Calculated properties

r²SCAN gives the strontium europium palladium oxide SrEu₂PdO₅ in P4/mbm, No. 127 a europium site moment of 5.99 μ_B and a palladium site moment of -0.06 μ_B. r²SCAN predicts that the silver nickel titanium sulfide AgNiTiS₃ in P2₁/m, No. 11 has a nickel site moment of 0.63 μ_B and a titanium site moment of -0.07 μ_B. r2SCAN+U predicts that the magnesium manganese oxide MgMnO₄ in C222₁, No. 20 has a manganese site moment of 0.96 μ_B. r2SCAN+U predicts that the cesium plutonium fluoride CsPuF₅ in C2/c, No. 15 has a plutonium site moment of 3.45 μ_B. r2SCAN+U predicts that LiCuPtO4 in Imma has a copper site moment of 0.46 μ_B and a platinum site moment of -0.19 μ_B. r2SCAN+U gives Pu2Cl3F2 in C2/m a plutonium site moment of 4.81 μ_B. r²SCAN gives intermetallic Co₂Cu in P3̄m1, No. 164 a cobalt site moment of 1.90 μ_B. r²SCAN predicts that intermetallic RhPd₁₄Ag in Amm2, No. 38 has a rhodium site moment of 1.36 μ_B. r²SCAN predicts that intermetallic Nb₅Mn₄Fe in P4/mmm, No. 123 has an iron site moment of 1.77 μ_B. r²SCAN predicts that EuRuSn3 in Pm-3n has a ruthenium site moment of -0.16 μ_B. r²SCAN gives intermetallic VCr₃ in P4/mmm, No. 123 a vanadium site moment of -1.35 μ_B. r²SCAN predicts that intermetallic Mn₁₅Co₄Ga in P4/mmm, No. 123 has a gallium site moment of -0.09 μ_B.